Simulation summary

Compound & Symmetry & Case & Theory & Remark & Result \\
\hline
c-BN & - & complex formed by a nitrogen vacancy and sulfur substituting for nitrogen (V$_{\mathrm{N}}$–S$_{\mathrm{N}}$) & r²SCAN & S_N–v_N(0) can rearrange into a lower defect; S_N–v_N can rearrange into a lower defect & transition level ε(+/0) measured from the VBM 3.08 eV \\
trigonal CrLaTeO$_6$ & P$\bar{3}$1c, #163 & (10$\bar{1}$0) surface plane, top layer Cr (out of CrTe), then a half layer of O, a half layer of O, Te (out of CrTe) and La$_2$O$_4$, from the bulk band edges & HSE & - & valence band maximum below the vacuum level 6.70 eV \\
orthorhombic Ga$_3$Co$_2$Ca & Cmcm, #63 & (001) surface plane, top layer a half layer of Co, then CaGa$_3$ & r²SCAN & - & surface energy σ 1.48 J/m^2 \\
monoclinic Li$_6$HoB$_3$O$_9$ & P2$_1$/c, #14 & beryllium substituting for boron (Be$_{\mathrm{B}}$), site 4e at 0.41 0.64 0.34, in the growth that favours it most & r²SCAN with HSE06 band edges & - & midgap formation energy 0.19 eV \\
ReO3-type AlF$_3$ & - & (100) surface plane, top layer a half layer of F, then AlF$_2$ & r²SCAN & - & energy of filled surface states above the top of the valence band 2.15 eV; mean tensile surface stress (τ$_{11}$ + τ$_{22}$)/2 0.9 N/m \\
rhombohedral TiMg$_2$Y$_3$S$_8$ & R$\bar{3}$m, #166 & (10$\bar{1}$1) surface plane, top layer a half layer of Y, then Mg, from the bulk band edges & HSE & - & conduction band minimum below the vacuum level 2.94 eV \\
clinopyroxene MgGeO$_3$ & - & interstitial magnesium (Mg$_{\mathrm{i}}$) & HSE & further charges may be stable & transition level ε(2+/0) measured from the VBM 3.10 eV; transition level ε(2+/0) measured down from the CBM 1.49 eV \\
C-type Y$_2$O$_3$ & - & silicon substituting for yttrium (Si$_{\mathrm{Y}}$) & HSE & - & transition level ε(2+/+) measured from the VBM 0.69 eV; transition level ε(2+/+) measured down from the CBM 4.97 eV; transition level ε(+/−) measured from the VBM 4.66 eV; transition level ε(+/−) measured down from the CBM 1.00 eV \\